First-principles data

Compound; Symmetry; Case; Theory; Remark; Result
Ge5SiN8; Pm; neutral V_N (site 3 of 8), 28-atom supercell, referenced to the pure elements; LAK; doubtful: it includes the strain energy of another functional's geometry; formation energy 3.11 eV
NiBe3; I4/mmm; -; GGA-PBEsol; -; "DOS within ~0.2 eV of EF 0.248 states/eV per atom; mean Fermi velocity ⟨vF⟩ 6.778 10⁵ m/s"